| Compound | Space group | System | Functional | Remark | Result |
|---|---|---|---|---|---|
| hexagonal La2O3 (0001), bare before modification, with 1.7 O/nm² substituted by 2 F each | - | reaction O(surface) + 2 HF(g) → 2 F(surface) + H2O(g), surface unit cell of 1.20 nm² | HSE06//r2SCAN+rVV10 | not checked against measurements | mean reaction energy (from zero up to this coverage) -2.50 eV; mean reaction energy (from 0.8 per nm² up to this coverage) -2.70 eV |
| rock salt GaN with Ca on 33.3% of the cation sites and Nb on 16.7% of the cation sites | - | stress-free, one quasi-random Ga24Ca16Nb8N48 cell | HSE06 on r2SCAN+rVV10 geometries | this method missed its lab check | calculated band gap (counting any defect levels) 2.41 eV |
| RuOF4* → RuOF3* + F* on Ru(0001) precovered with 11.8 H/nm² | - | 1.02 nm² surface supercell | harmonic transition-state theory on optB88-vdW//rev-vdW-DF2 | the same calculation in rev-vdW-DF2 missed its lab check on clean surfaces' barriers; may be too fast, as any rise to the separated fragments isn't counted | log10 of the forward rate constant in s⁻¹ (200 °C) 12.4; log10 of the forward rate constant in s⁻¹ (300 °C) 12.5; log10 of the forward rate constant in s⁻¹ (400 °C) 12.6; log10 of the reaction probability per collision from the gas (300 °C, if the layer doesn't block it) 0.0 |
| Hf(NH3)Br2(a) → Hf(NH3)Br(a) + Br(a) on HfN(100)-Hf/N | - | - | rev-vdW-DF2 | this method puts whole depositions too far uphill | reaction energy (each species adsorbed separately) 0.72 eV |
| monoclinic zirconium dioxide | - | defect pair of a Ti substitutional on Zr and a Sc substitutional on Zr, net charge -1 e | r2SCAN | - | Bader charge of O (one atom 4.2 Å from the defect's centre) -1.33 e |
| alpha-quartz silica | P3_221 | defect pair of an interstitial K atom and an Al substitutional on Si, charge +1, spin 1/2, about C1 symmetry, nucleus: Al with 4 O at 1.68 to 1.79 Å, part of the defect, 1.79 Å from the atom with the most spin | HSE06 | HSE06, which gave the structure, may spread the hole too far | quadrupole coupling eQVzz/h of ²⁷Al 14.0 MHz; field-gradient asymmetry η 0.71; net spin on the atom (in its Voronoi cell) -0.013 electrons; net s spin on the atom (in its PAW sphere) -0.003 electrons; net p spin on the atom (in its PAW sphere) -0.007 electrons; net d spin on the atom (in its PAW sphere) -0.003 electrons |
| tetragonal (P42/nmc) Hf0.5Zr0.5O2 with Sc on 12.5% of the cation sites and W on 6.25% of the cation sites | - | stress-free, one quasi-random Hf13Zr13Sc4W2O64 cell | r2SCAN+rVV10 | the tetragonal cell is distorted, and is tetragonal only on average | density 7.855 g/cm³; effective polar phonon frequency 206 cm-1 |
| Ga-Zn-O in the amorphous phase (Ga:Zn at. ratio 5:1) | - | O atom (bonded to 3 Ga; 3.28 Å from the defect) at interstitial H (charge -1; as a hydroxyl; nearest metals Zn at 2.3 Å, Ga at 2.3 Å, Ga at 2.4 Å, Ga at 2.7 Å and Ga at 3.0 Å) | r2SCAN | not checked against measurements; a learned potential made the glass; metals trap two of the electrons; includes a lasting rearrangement of the glass; without the cell's charged background, about 0.2 eV higher per unit of positive charge; with the core hole its sign may differ | initial-state O 1s binding-energy shift (relative to its element's mean in the defect-free film) 0.26 eV; initial-state O 1s binding-energy shift (relative to the same atom without the defect) -0.31 eV |
| gallium nitride | - | defect pair of a Zn substitutional on Ga and a Mn substitutional on Ga, charge +1, spin 1, about Cs symmetry, nucleus: Ga with 4 N at 1.93 to 2.02 Å, 3.2 Å from the atom with the most spin, mean of 2 alike | r2SCAN on HSE06 geometries | - | quadrupole coupling eQVzz/h of ⁶⁹Ga 23.1 MHz; net spin on the atom (in its Voronoi cell) 0.009 electrons |
| fluorinated anatase TiO2(101), with 10.3 F per nm² | - | ligand transfer F* + AlCl(CH3)2 → CH3* + AlFCl(CH3), which hands CH3 to a top Ti atom (originally bonded to 4 O and 2 F), surface unit cell of 1.16 nm² | r2SCAN+rVV10 | not checked against measurements | energy of the most strongly bound state found (relative to the separated reactants) -0.98 eV; reaction energy (from the most strongly bound state found to the separated products) 0.97 eV |
| exchange reaction Mo(CH3)Cl4(g) + Al(CH3)3(g) → Mo(CH3)2Cl3(g) + Al(CH3)2Cl(g) | - | - | transition-state theory with Eckart tunneling on r2SCAN-D4//ωB97X-D3(BJ) | not checked against measurements; in ωB97M-V at 300 °C it's limited by collisions, so only an upper bound; overstated, as the saddle lies below the reactants | log10 of the rate constant in cm³ molecule⁻¹ s⁻¹ (100 °C, high-pressure limit) -9.5; log10 of the rate constant in cm³ molecule⁻¹ s⁻¹ (200 °C, high-pressure limit) -9.7; log10 of the rate constant in cm³ molecule⁻¹ s⁻¹ (300 °C, high-pressure limit) -10.5; log10 of the rate constant in cm³ molecule⁻¹ s⁻¹ (400 °C, high-pressure limit) -11.1 |
| zincblende SiGe | F-43m | defect pair of an interstitial O atom and a P substitutional on Ge, an ordered alloy, charge 0, spin 1/2, about Cs symmetry, nucleus: Si with 4 Ge at 2.40 to 2.41 Å, 5.94 Å from the atom with the most spin, mean of 2 alike | PBEsol on HSE06 geometries | this charge is never the stable one; probably depends on the cell's size; sensitive to the k-mesh; the isotropic part lacks core polarization | isotropic ²⁹Si hyperfine coupling a -15.6 MHz; axial ²⁹Si hyperfine coupling b (A∥ = a + 2b) -0.69 MHz |
| Zn2SnO4 (P4122) containing 7.7×10²⁰ cm⁻³ substitutional W on Sn sites (6.25% site fraction) | - | neutral dopants in a periodic supercell, undoped r2SCAN lattice parameters, without SOC | LAK on r2SCAN geometries | not checked against measurements; the mass is rough, as the band is strongly mixed; dopant states pin the Fermi level, so the carrier count is an estimate | band velocity relative to the undoped band's (corrected for the array's band folding, conduction band, at the level that one electron per dopant would reach) 0.92 |
| Ga-Zn-O in the amorphous phase (Ga:Zn at. ratio 1:5) | - | Zn atom (bonded to 4 O; 3.57 Å from the defect) at interstitial H (charge +1; as a hydroxyl; nearest metals Zn at 2.3 Å, Zn at 2.5 Å, Zn at 2.5 Å, Zn at 2.6 Å and Zn at 2.7 Å) | r2SCAN | not checked against measurements; a learned potential made the glass; without the cell's charged background, about 0.2 eV higher per unit of positive charge; with the core hole its sign may differ | initial-state Zn 1s binding-energy shift (relative to its element's mean in the defect-free film) 0.33 eV; initial-state Zn 1s binding-energy shift (relative to the same atom without the defect) 0.04 eV |
| bare tetragonal SrTiO3(001), SrO-ended | - | ordered monolayer of the thiol C4H10S (R-SH → RS* + H*, R = butyl, H* on a surface anion), 3.3 molecules per nm², 1 per cell | BEEF-vdW on rev-vdW-DF2 geometries | not checked against measurements | reaction energy per molecule (from the uncoated surface and the gas, negative if favourable) -1.37 eV |
| reaction of Hf(OH)3(OHfF2(OH)) with HCl in water to yield HfF2Cl(OH) and Hf(OH)4 | - | undissociated solutes at 1 mol L⁻¹ in pure water, no explicit solvent molecules | DLPNO-CCSD(T)/CBS//B3LYP-D4 plus ωB97M-V/SMD solvation | checked against only a few measurements | Gibbs energy of reaction at 25 °C -9.5 kJ/mol |
| Be-substituted polar orthorhombic HfO2 with Be on 3.12% of cation sites and 1.56% of the O sites vacant to compensate it | - | Hf31BeO63 SQS supercell, one configuration, matched to the polar phase's (111) plane at +2% biaxial strain, own lowest-energy orientation | r2SCAN+rVV10 | - | effective coordination number of Be 3.0; mean bond length of Be 1.562 Å; effective coordination number of Hf 6.5; mean bond length of Hf 2.132 Å; effective coordination number of O 3.2; mean bond length of O 2.108 Å |
| Bi at the Σ9 (111)/(-1-15)[1-10] asymmetric tilt grain boundary in fcc Cu | - | one solute atom per 1.00 nm² | r2SCAN | not checked against measurements | free-surface segregation energy from a substitutional site in bulk Cu (negative if bound) (solute left where the cleavage finds it) -2.76 eV |
| C-doped 2H-MoS2 (P63/mmc) with 2.08% of S sites substituted (7.7×10²⁰ cm⁻³) | - | periodically doped bulk layered solid, neutral dopants, cell held at the pristine r2SCAN+rVV10 size and shape, no spin-orbit interaction | LAK on r2SCAN+rVV10 geometries | not checked against measurements | shift on doping of the lowest level into which the conduction band edge splits 0.025 eV; spectral weight of the lowest level into which the conduction band edge splits 62 %; shift on doping of the second-lowest level into which the conduction band edge splits 0.089 eV; spectral weight of the second-lowest level into which the conduction band edge splits 19 %; shift on doping of the third-lowest level into which the conduction band edge splits 0.297 eV; spectral weight of the third-lowest level into which the conduction band edge splits 8 % |
| clean monoclinic HfO2(-111) slab | - | C atom (in C9H24HfN3; bonded to 3 H and N; C-N 1.48 Å; one of 2 alike) of the adsorbed product of the step Hf(NEtMe)4 → Hf(NEtMe)3* + NEtMe*, adsorbed at an areal density of 0.76/nm² | r2SCAN ΔSCF on r2SCAN+rVV10 geometries | not checked against measurements; the product may have lower forms | core-level C 1s binding-energy shift (relative to C bonded to 3 H and N in gaseous Hf(NEtMe)4, a mean over 4 such atoms) -0.05 eV; initial-state part of the C 1s shift (relative to C bonded to 3 H and N in gaseous Hf(NEtMe)4, a mean over 4 such atoms) 1.03 eV; final-state (screening) part of the C 1s shift (relative to C bonded to 3 H and N in gaseous Hf(NEtMe)4, a mean over 4 such atoms) -1.08 eV |
| hafnon (hafnium silicate) | - | defect pair of an O vacancy and a F substitutional on O, net charge +3 e | r2SCAN | such values missed their lab check | initial-state O 1s binding-energy shift from the perfect crystal (one atom 3.3 Å from the defect's centre, the lower in value of 2 sorts there) 0.91 eV; initial-state O 1s binding-energy shift from the perfect crystal (one atom 3.3 Å from the defect's centre, the higher in value of 2 sorts there) 1.07 eV; initial-state O 1s binding-energy shift from the perfect crystal (one atom 3.5 Å from the defect's centre) 0.92 eV; initial-state Si 2p binding-energy shift from the perfect crystal (mean over 2 atoms 3.6 Å from the defect's centre) 1.38 eV; initial-state O 1s binding-energy shift from the perfect crystal (one atom 3.9 Å from the defect's centre) 1.06 eV; initial-state O 1s binding-energy shift from the perfect crystal (one atom 4.0 Å from the defect's centre) 0.59 eV |
| Y- and W-codoped o-Hf0.5Zr0.5O2 (Pca2₁), Y at 6.25% and W at 3.12% of the cation sublattice | - | unstressed, a single quasi-random Zr15Hf14Y2WO64 supercell, uniform P reversal in which polar and spacer layers trade places | r2SCAN | the same calculation in r2SCAN+rVV10 missed its lab check; real films switch at far lower fields | intrinsic coercive field from the path's steepest slope (forward) 9.9 MV/cm; intrinsic coercive field from the path's steepest slope (backward) 10.3 MV/cm |
| OH-terminated amorphous Al2O3 (7.2 OH nm⁻²) | - | C atom (in a molecule with no bond to the surface; bonded to H, 2 C and Pt; one of 4 alike) of intact adsorbed Pt(MeCp)Me3, adsorbed at an areal density of 0.90/nm² | HSE06 ΔSCF on r2SCAN+rVV10 geometries | its lab check passed, but had no case like this; one small patch, and a learned potential made the glass; the surface is metastable, as it has a lower form | core-level C 1s binding energy (from the vacuum level of the adsorbate-free surface, calibrated to one measured line) 289.42 eV |
| magnesium oxide | - | defect pair of a N substitutional on O and an Al substitutional on Mg, global-minimum configuration found for each charge state | HSE06 | the pair may not be bound; the supercell may bias an open shell's anisotropy; not checked against measurements | transition level above the valence band top at a hydrostatic volume change of -1.5% (+2/+1) 0.490 eV; transition level above the valence band top at a hydrostatic volume change of +1.5% (+2/+1) 0.594 eV; transition level above the valence band top at -2% biaxial strain in the (001) plane in the most favourable orientation (+2/+1) 0.413 eV; transition level above the valence band top at +2% biaxial strain in the (001) plane in the most favourable orientation (+2/+1) 0.644 eV; transition level above the valence band top at -1% strain under uniaxial stress along [110] in the most favourable orientation (+2/+1) 0.473 eV; transition level above the valence band top at +1% strain under uniaxial stress along [110] in the most favourable orientation (+2/+1) 0.496 eV |
| germanium | - | defect pair of an interstitial F atom and a substitutional Al atom, global-minimum configuration found for each charge state | HSE06 | - | relaxation volume (charge -2, Fermi level at the valence band top) 11.4 Å³; relaxation volume (charge -2, Fermi level at the conduction band bottom) -5.0 Å³; slope of the formation energy with tensile biaxial strain in the (001) plane (charge -2, Fermi level at the valence band top) -67 meV/%; slope of the formation energy with tensile strain under uniaxial stress along [110] (charge -2, Fermi level at the valence band top, minimum over orientations) -52 meV/%; slope of the formation energy with tensile strain under uniaxial stress along [110] (charge -2, Fermi level at the valence band top, maximum over orientations) -13 meV/% |
| hexagonal boron nitride | - | B vacancy, spin state with total moment 1 μB for defect charge -2 and 0 μB for defect charge -3, metastable form of the defect at charge -2 | HSE06 | an unsure charge correction; such energies were too low in their lab check | vertical emission energy if radiative (electron capture at charge -2) 0.66 eV; vertical photoionization energy (electron release from charge -3) 2.63 eV; vertical emission energy if radiative (hole capture at charge -3) 2.92 eV; vertical photoionization energy (hole release from charge -2) 4.89 eV |
| a bilayer of HfSSe (Se-Hf-S from the bottom) on ZrS2 in AbC AbC stacking | - | sites lettered from the bottom, anions in capitals, strained to a common lattice | LDA | not checked against measurements | interlayer spacing between the facing atomic planes 2.801 Å; electrostatic potential step (vacuum above minus below) 86.6 mV; interlayer shear mode of rigid layers 21.4 cm-1; interlayer breathing mode of rigid layers 40.5 cm-1 |
| gallium antimonide | - | interstitial H atom, +1 charge state, C_3v configuration | HSE06 at r2SCAN's lattice | - | bond length H-Sb (at the defect, 64-site cell, one k-point) 1.758 Å |
| bare zinc-blende ZnS(110) | - | C atom (bonded to 2 H, C and S) of intact adsorbed EtSH, adsorbed at an areal density of 0.82/nm² | PBEsol ΔSCF on r2SCAN+rVV10 geometries | not checked against measurements | core-level C 1s binding-energy shift (relative to C bonded to 2 H, C and S in gaseous EtSH) -0.51 eV |
| non-crystalline GeSe2 | - | one CO2 molecule, at the limiting aperture of a single model cell, centered 2.28 Å from the closest atom of the undeformed glass, with a nearest contact of 3.00 Å from diffusant O to network Se | rev-vdW-DF2 on r2SCAN+rVV10 geometries | not checked against measurements; a learned potential made the glass | barrier to permeation (highest point of the easiest path through the glass, relative to the free gas) 0.43 eV; barrier to diffusion (highest point of the easiest path through the glass, relative to the lowest site) 0.81 eV |
| exchange reaction ScHBr2(g) + AlH3(g) → ScH2Br(g) + AlH2Br(g) | - | - | ωB97X-D3(BJ) | - | Sc-Br distance (reacting bond in the first reactant) 2.43 Å; Sc-Br Mayer bond order (reacting bond in the first reactant) 1.06; Hirshfeld charge on the Sc in the first reactant 0.65 e; Al-H distance (reacting bond in the second reactant) 1.59 Å; Al-H Mayer bond order (reacting bond in the second reactant) 0.95; Hirshfeld charge on the Al in the second reactant 0.49 e |
| TS2 of the OH⁻-mediated Si-Si bond cleavage in water for the silicon model cluster Si(SiH3)F2-SiH3 | - | 1 further explicit water, etchant at 1 mol/L, associative path; at this point: Si-Si breaks and H transfer | B3LYP-D4/C-PCM | - | Si-Si distance (bond to the leaving group) 3.420 Å; magnitude of the imaginary frequency 75 cm-1 |